First-principles data

At the ωB97M-V/SMD//B3LYP-D4 level, the first transition state in the aqueous cleavage of the Si-Br bond of Si(SiH3)3-Br (a cluster model of silicon after a halogen's etch) by water (helped by NH4⁺) (3 further explicit waters, etchant at 1 mol/L, associative path; at this point: Si-O forms) shows a Si-Br Wiberg bond order (bond to the leaving group) of 0.59, an intrinsic atomic orbital charge on the central Si of 0.20 e, an intrinsic atomic orbital charge on the leaving Br of -0.48 e and a Si-O Wiberg bond order (forming bond) of 0.21.
At the ωB97M-V/SMD//B3LYP-D4 level, the intermediate in the aqueous cleavage of the Si-Br bond of Si(SiH3)3-Br (a cluster model of silicon after a halogen's etch) by water (helped by NH4⁺) (3 further explicit waters, etchant at 1 mol/L, associative path; at this point: adduct) shows a Si-Br Wiberg bond order (bond to the leaving group) of 0.31, an intrinsic atomic orbital charge on the central Si of 0.31 e, an intrinsic atomic orbital charge on the leaving Br of -0.66 e and a Si-O Wiberg bond order (new bond) of 0.44.
At the ωB97M-V/SMD//B3LYP-D4 level, the intermediate in the aqueous cleavage of the Si-Br bond of Si(SiH3)3-Br (a cluster model of silicon after a halogen's etch) by NH3 (3 further explicit waters, etchant at 1 mol/L, associative path; at this point: adduct) shows a Si-Br Wiberg bond order (bond to the leaving group) of 0.20, an intrinsic atomic orbital charge on the central Si of 0.27 e, an intrinsic atomic orbital charge on the leaving Br of -0.68 e and a Si-N Wiberg bond order (new bond) of 0.56.
At the ωB97M-V/SMD//B3LYP-D4 level, the intermediate in the aqueous cleavage of the Si-Br bond of SiH3-Br by HF2⁻ (3 further explicit waters, etchant at 1 mol/L, associative path; at this point: adduct) shows a Si-Br Wiberg bond order (bond to the leaving group) of 0.29, an intrinsic atomic orbital charge on the central Si of 0.98 e, an intrinsic atomic orbital charge on the leaving Br of -0.81 e and a Si-F Wiberg bond order (new bond) of 0.49.
According to ωB97M-V/SMD//B3LYP-D4, the intermediate in the aqueous cleavage of the Si-Br bond of SiH2(SiH3)-Br (a cluster model of silicon after a halogen's etch) by acid hydrolysis with H3O⁺ (3 further explicit waters, etchant at 1 mol/L, associative path; at this point: adduct) has a Si-Br Wiberg bond order (bond to the leaving group) of 0.47, an intrinsic atomic orbital charge on the central Si of 0.64 e, an intrinsic atomic orbital charge on the leaving Br of -0.56 e and a Si-O Wiberg bond order (new bond) of 0.36.